Calculated properties

PBEsol+DMFT gives SrNiTeO6 [P312] a largest screened d-shell local moment in the paramagnetic phase of 0.000 μ_B and a maximum instantaneous local moment of a d shell of 1.174 μ_B.